Computed values

According to DFT (r2SCAN), the 12 O atoms (those within 4 Å of the defect) at an O vacancy (charge 0; the missing O was bonded to 4 Zn; nearest metals Zn at 1.7 Å, Zn at 1.7 Å, Zn at 1.8 Å, Zn at 2.4 Å and Zn at 3.2 Å) in amorphous ternary oxide containing indium and zinc in a mole ratio of 1 to 5 (remark: not checked against measurements; a learned potential made the glass) has an initial-state ⟨EB(defect) − EB(no defect)⟩ for the O 1s level of the same atoms of 0.02 eV.